Simulation summary

HSE03 run on Cd2SSe [P3m1] finished: calculated smallest direct gap = 1.444 eV
DFT-HSE06 run on ordered GaSe0.75S0.25 [P3m1] finished: calculated smallest direct gap = 1.850 eV